## MoBr₄(ads) → MoBr₃(ads) + Br(ads) on Mo(110) at a Zn precoverage of 14.3 nm⁻², 1.12 nm² cell
optB88-vdW//rev-vdW-DF2 results
remark: the same calculation in rev-vdW-DF2 missed its lab check on clean surfaces' barriers; the clean surface's value is doubtful
change in transition-state energy from the clean surface, with both energies relative to the gas: 4.24 eV

## the reaction SiH4* → SiH3* + H* on Si-terminated NbSi2(10-12) precovered with 16.3 F per nm², 1.53 nm² cell
RPBE//rev-vdW-DF2 results
remark: the layer has a lower arrangement that the search missed; the surface itself rearranges; the layer rearranges into a higher form than its reference, and a lower one may exist; may include a further rebuilding of the surface; it binds differently on the clean surface
change in transition-state energy from the clean surface, with both energies relative to the gas: 2.47 eV

## elementary step AlH(CH₃)₂* → AlH(CH₃)* + CH₃* over the Al termination of Al₃Ti(110) in the presence of preadsorbed bromine (8.6 atoms/nm²), 1.4 nm² cell
r2SCAN+rVV10//rev-vdW-DF2 results
remark: the same calculation in rev-vdW-DF2 missed its lab check on clean surfaces' barriers; the layer has a lower arrangement that the search missed; the barrier may be far too high, as the path may not begin at the reactant's lowest pose; the surface itself rearranges; counts from the reactant's rearranged layer; may include a further rebuilding of the surface; only an estimate, as no saddle converged; it binds differently on the clean surface; the clean surface's value is doubtful
change in transition-state energy from the clean surface, with both energies relative to the gas: 2.22 eV

## reaction Ru(C2H5)Cp(CO)2* → Ru(cyclo[CCHCHCHCH])(C2H5)(CO)2* + H* on Ru(10-15) precovered with 1.8 (Cp) per nm², 1.69 nm² cell
rev-vdW-DF2 results
remark: this method missed its lab check on clean surfaces' barriers; it binds differently on the clean surface
change in transition-state energy from the clean surface, with both energies relative to the gas: 0.21 eV

## reaction AlH3(N(CH3)3)* → AlH3* + N(CH3)3* on Al-terminated RuAl(100) precovered with 2.5 Me-amd per nm², 1.61 nm² cell, Me-amd: N,N'-dimethylacetamidinate
RPBE//rev-vdW-DF2 results
remark: only an estimate, as no saddle converged; the clean surface's cell may differ in width; the top lies below the separated reactants or products
change in transition-state energy from the clean surface, with both energies relative to the gas: 0.74 eV

## reaction RhF6* → RhF5* + F* on Si-terminated MnP-type RhSi(011) (axes b < a < c) precovered with 10.1 F per nm², 1.58 nm² cell
r2SCAN+rVV10//rev-vdW-DF2 results
remark: the same calculation in rev-vdW-DF2 missed its lab check on clean surfaces' barriers; the layer has a lower arrangement that the search missed; the saddle has no imaginary mode on a rigid slab; a structure isn't fully relaxed; the surface itself rearranges; the layer rearranges into a higher form than its reference, and a lower one may exist; may include a further rebuilding of the surface
change in transition-state energy from the clean surface, with both energies relative to the gas: 0.27 eV

## Si₂H₆* → SiH₃SiH₂* + H* on Cl-precovered Ni/Si-terminated NiSi(111) (6.9 Cl/nm²), 1.16 nm² cell
optB88-vdW//rev-vdW-DF2 results
remark: the same calculation in rev-vdW-DF2 missed its lab check on clean surfaces' barriers; the surface itself rearranges; it binds differently on the clean surface; the clean surface's value is doubtful
change in transition-state energy from the clean surface, with both energies relative to the gas: 0.33 eV

## surface reaction AlI₃_ad → AlI₂_ad + I_ad on Al-terminated Al₃Ta(110) in the presence of 7.2 coadsorbed Br per nm², 1.4 nm² cell
optB88-vdW//rev-vdW-DF2 results
remark: the same calculation in rev-vdW-DF2 missed its lab check on clean surfaces' barriers; the layer has a lower arrangement that the search missed; the surface itself rearranges; counts from the reactant's rearranged layer; may include a further rebuilding of the surface; it binds differently on the clean surface
change in transition-state energy from the clean surface, with both energies relative to the gas: 1.75 eV

## dissociation of adsorbed H₂O to adsorbed OH and H on Ir(111) with 3.1 preadsorbed acetylacetonate ligands per nm², 1.61 nm² cell, acac: acetylacetonate
r2SCAN+rVV10//rev-vdW-DF2 results
remark: the same calculation in rev-vdW-DF2 missed its lab check on clean surfaces' barriers; the layer has a lower arrangement that the search missed; the barrier may be too high, as the path starts above the reactants' lowest state; counts from the reactant's rearranged layer; the top may be too high, as its layer is in a higher form than the reactant's; the search may have missed a lower arrangement of the layer; the clean surface's cell may differ in width
change in transition-state energy from the clean surface, with both energies relative to the gas: -0.29 eV

## Ni(iPr-amd)2(ads) → Ni(CH₃CH(CH₂)NC(CH₃)NCH(CH₃)CH₃)(iPr-amd)(ads) + H(ads) on CH₃-precovered (2.4 per nm²) Al/Ni-terminated NiAl(110), 1.64 nm² cell, iPr-amd: N,N'-diisopropylacetamidinate
rev-vdW-DF2 results
remark: this method missed its lab check on clean surfaces' barriers; the clean surface was searched harder than the layer; DFT didn't follow the whole path; it binds differently on the clean surface
change in transition-state energy from the clean surface, with both energies relative to the gas: -0.29 eV

## reaction AlH3(N(CH3)3)* → AlH3* + N(CH3)3* on Rh(111) precovered with 1.3 hfac per nm², 1.57 nm² cell, hfac: hexafluoroacetylacetonate
optB88-vdW//rev-vdW-DF2 results
remark: the same calculation in rev-vdW-DF2 missed its lab check on clean surfaces' barriers; the clean surface was searched harder than the layer; only an estimate, as no saddle converged; the clean surface's value is doubtful; the clean surface's cell may differ in width
change in transition-state energy from the clean surface, with both energies relative to the gas: 0.61 eV

## the reaction SiH3Cl* → SiH3* + Cl* on Si-terminated tetragonal MoSi2(112) precovered with 9.7 CO per nm², 1.24 nm² cell
r2SCAN+rVV10//rev-vdW-DF2 results
remark: the same calculation in rev-vdW-DF2 missed its lab check on clean surfaces' barriers; the layer has a lower arrangement that the search missed; the surface itself rearranges; counts from the reactant's rearranged layer; the top may be too high, as its layer is in a higher form than the reactant's; may include a further rebuilding of the surface; only an estimate, as no saddle converged; it binds differently on the clean surface
change in transition-state energy from the clean surface, with both energies relative to the gas: 1.60 eV

## reaction SiH3N(CH3)2* → N(CH3)2* + SiH3* on Si-terminated NiSi2(111) precovered with 3.5 N(CH3)2 per nm², 1.15 nm² cell
rev-vdW-DF2 results
remark: this method missed its lab check on clean surfaces' barriers; the layer rearranges into a higher form than its reference, and a lower one may exist; it binds differently on the clean surface; the clean surface's value is doubtful
change in transition-state energy from the clean surface, with both energies relative to the gas: 1.51 eV

## surface reaction SiH₂Cl₂_ad → SiH₂Cl_ad + Cl_ad on Si-terminated Mo₃Si(110) in the presence of 7.4 coadsorbed Br per nm², 1.35 nm² cell
r2SCAN+rVV10//rev-vdW-DF2 results
remark: the same calculation in rev-vdW-DF2 missed its lab check on clean surfaces' barriers; it binds differently on the clean surface
change in transition-state energy from the clean surface, with both energies relative to the gas: 3.37 eV

## reaction Co(EtCp)2* → Co(EtCp)* + (EtCp)* on Si-terminated CoSi2(111) precovered with 4.7 I per nm², 1.49 nm² cell
RPBE//rev-vdW-DF2 results
remark: DFT didn't follow the whole path; the clean surface's value is doubtful
change in transition-state energy from the clean surface, with both energies relative to the gas: 1.25 eV

## reaction TiCpCl3* → Ti(cyclo[CCHCHCHCH])Cl3* + H* on Al-terminated γ-TiAl(110) precovered with 5.8 C2H5 per nm², 1.37 nm² cell
RPBE//rev-vdW-DF2 results
remark: the surface itself rearranges; may include a further rebuilding of the surface; it binds differently on the clean surface
change in transition-state energy from the clean surface, with both energies relative to the gas: 3.19 eV

## reaction H2* → 2 H* on Ni-terminated δ-Ni2Si(100) (axes b < a < c) precovered with 13.4 Si per nm², 1.05 nm² cell
optB88-vdW//rev-vdW-DF2 results
remark: the same calculation in rev-vdW-DF2 missed its lab check on clean surfaces' barriers; it binds differently on the clean surface
change in transition-state energy from the clean surface, with both energies relative to the gas: 0.80 eV

## the reaction Si2Cl6* → 2 SiCl3* on Si-terminated PtSi(011) (axes b < a < c) precovered with 5.7 Cl per nm², 1.58 nm² cell
optB88-vdW//rev-vdW-DF2 results
remark: the same calculation in rev-vdW-DF2 missed its lab check on clean surfaces' barriers; the layer rearranges into a higher form than its reference, and a lower one may exist; a lower path, on which other bonds change too, may exist; the clean surface's value is doubtful; it binds differently on the clean surface
change in transition-state energy from the clean surface, with both energies relative to the gas: 3.42 eV

## CoH(PF₃)₄* → Co(PF₃)₄* + H* on Cl-precovered Co/Si-terminated CoSi(100) (6.4 Cl/nm²), 1.56 nm² cell
rev-vdW-DF2 results
remark: this method missed its lab check on clean surfaces' barriers; the clean surface's value is doubtful
change in transition-state energy from the clean surface, with both energies relative to the gas: 1.14 eV